First-principles data

## orthorhombic ordered Zn0.5Cd0.5Ti2O5 in Amm2, No. 38
optB86b-vdW results
remark: doubtful: it includes the strain energy of another functional's geometry
mixing energy relative to ZnTi2O5 and CdTi2O5 in the Cmcm structure: 7.639 meV/atom